Computed values

| Compound | Symmetry | Theory | Size of the spin moment per copper atom with spin-orbit interaction included [μB] |
|---|---|---|---|
| CuHg(SeO3)2 | P21/c | r²SCAN | 0.67 |